Calculated properties

Task: estimate the HSE06 on r2SCAN geometries result for an O atom (bonded to 2 Ga and 1 Zn; 3.37 Å from the defect) at interstitial H (charge -1; as H on metal; nearest metals Zn at 1.7 Å, Zn at 1.8 Å, In at 3.1 Å, In at 3.4 Å and Zn at 3.7 Å) in low-density a-InGaZnO<sub>4</sub> (ρ = 5.24 g/cm³) (remark: such values missed their lab check; a learned potential made the glass; the structure isn't a minimum in HSE06; usually not the lowest form at this charge; includes a lasting rearrangement of the glass).
Answer: ¹⁷O quadrupolar coupling constant C_Q 5.52 MHz